Computed values

At the PBEsol level, NbRe3 (space group Cmmm) shows a density of states within about 0.2 eV of the Fermi level of 0.968 states/eV per atom and a mean Fermi velocity of 5.220 10⁵ m/s.